Computed values

Within r2SCAN+D3(BJ)-ATM, germanium at the copper position (site 1 of 2) in AsCu3S4 (space group I-42m, #121) (1/12 substitution) is found to have a DOS within ~0.4 eV of E_F of 0.268 states/eV per atom.
A neutral aluminum interstitial in AlNi3Si4Y2 (space group P-4m2, #115) (30-atom supercell) was studied in N12, where its DOS within ~0.4 eV of E_F equals 0.308 states/eV per atom.
A neutral vacant boron site in AlB2-type B2Mo (24-atom supercell) was studied in DFT (PBEsol) (remark: doubtful: the average over energy may be far from the value at the Fermi level itself, and can even change the other way), where its DOS within ~0.4 eV of E_F equals 0.447 states/eV per atom.
Indium at the silver position in AgAu2 (space group Fddd, #70) (1/8 substitution) was studied in DFT (PBEsol), where its DOS within ~0.4 eV of E_F equals 0.283 states/eV per atom.